Calculated properties

compound; symmetry; system; method; remark; surface energy [J/m2]; experiment
Ti; Fm-3m; (001) surface, 10.3 Å film; PET-OMat-S (machine-learned potential); -; 1.39; Ti (phase not stated): mean surface energy = 1.69 J/m² (at melting point)
Au; Fm-3m, No. 225; (111) slab, 21.2 Å film; r2SCAN meta-GGA; doubtful: it includes the strain energy of another functional's geometry; 0.78; Au (Fm-3m): mean surface energy = 1.39 J/m² (polycrystal)
anti-CdI2-type Ti2O; P-3m1; (11-20) surface, 7.4 Å film; DFT (PBE); -; 2.14; -
ordered W0.5Mo0.5; Cmmm, No. 65; (010) slab, 6.7 Å film; DFT (PBEsol); -; 3.43; -
CoNi2Al3; P4/mmm, No. 123; (110) slab, 8.0 Å film; MEAM (force field); -; 1.50; -
PbGe; F-43m, No. 216; (110) slab, 9.1 Å film; DFT-LDA; doubtful: it includes the strain energy of another functional's geometry; 0.69; -
BaCdPF; P4/nmm; (100) surface, 6.6 Å film; r2SCAN+D3(BJ); -; 0.91; -
fcc Cu; -; (111) slab, 8.3 Å film; PET-MAD-S 1.6 (machine-learned potential); -; 1.59; Cu (fcc, Fm-3m): mean surface energy = 1.75 J/m²
Ti2Ag; I4/mmm; (001) surface, 12.1 Å film; EAM (force field); -; 1.65; -
Cu3Sn; P63/mmc, No. 194; (0001) slab, 8.6 Å film; DFT (PBE); -; 0.87; -
Mn3Sn; P63/mmc; (0001) surface, 8.6 Å film; r2SCAN meta-GGA; doubtful: it includes the strain energy of another functional's geometry; 0.96; -
C54 TiSi2; Fddd; (001) surface, 4.3 Å film; DFT-LDA; doubtful: it includes the strain energy of another functional's geometry; 2.12; -
tetragonal gamma-LiAlO2; -; (001) slab, 7.9 Å film; PBE+D3(BJ); doubtful: it includes the strain energy of another functional's geometry; 1.87; -
InGaAsSb; R3m, No. 160; (11-20) slab, 4.4 Å film; PET-OMAD-S (machine-learned potential); -; 0.36; -
CoPtGeSi; P21, No. 4; (100) slab, 14.4 Å film; DFT (PBE); -; 0.68; -
Ni3Zn2Sn2; C2/m, No. 12; (001) slab, 14.1 Å film; PET-OMat-S (machine-learned potential); -; 1.08; -
Zr3CN2; Immm; (010) surface, 6.9 Å film; DFT (PBE); -; 1.44; -
Pd2GeSi; Pmn21; (100) surface, 5.2 Å film; DFT (PBEsol); -; 1.40; -
SrSnP; P4/nmm, No. 129; (100) slab, 6.5 Å film; DFT (PBEsol); -; 0.74; -
rock-salt ZnO; Fm-3m; (001) surface, 6.4 Å film; DFT (PBEsol); -; 0.76; -
GaSb-I; -; (110) slab, 8.6 Å film; DFT-LDA; -; 0.64; -
TiMo5; P2/m, No. 10; (100) slab, 11.0 Å film; WC; doubtful: it includes the strain energy of another functional's geometry; 3.58; -
ZrOs2; P63/mmc, No. 194; (10-10) slab, 9.0 Å film; MACE-MPA-0 (machine-learned potential); -; 2.41; -
WPt; Pmma; (001) surface, 15.0 Å film; EAM (force field); -; 1.93; -
wurtzite InSb; P63mc; (11-20) surface, 7.0 Å film; DFT (PBE); -; 0.32; -
Ni2TlS2; I4/mmm, No. 139; (101) slab, 10.7 Å film; DFT-LDA; doubtful: it includes the strain energy of another functional's geometry; 0.60; -
MgAl2; P-3m1, No. 164; (10-11) slab, 5.1 Å film; EAM (force field); -; 0.74; -
LaAlO3; I4/mcm, No. 140; (100) slab, 8.1 Å film; PET-OMAD-S (machine-learned potential); -; 0.99; -
MnCu5; P2/m; (001) surface, 12.7 Å film; LDA (VWN); doubtful: it includes the strain energy of another functional's geometry; 1.75; -
ordered AlP0.4As0.6; I-4m2, No. 119; (100) slab, 5.9 Å film; r2SCAN meta-GGA; -; 0.99; -
beta-Sn3N4; -; (0001) slab, 3.5 Å film; DFT (PBE); -; 0.79; -
fluorite-type CoSi2; Fm-3m, No. 225; (111) slab, 6.2 Å film; SevenNet-0 (machine-learned potential); -; 0.95; -